First-principles data

Compound, Space group, Method, E_form [eV/atom]
CuCr2S4, Cm, PBE, -0.42
CoO(OH) (cobalt oxide hydroxide), R3m, r2SCAN+U+rVV10, -1.19
Rb₂PtS₇, P2₁/m, r2SCAN+rVV10, -0.53
KMnScSe₃, Cmcm, r2SCAN+rVV10, -1.55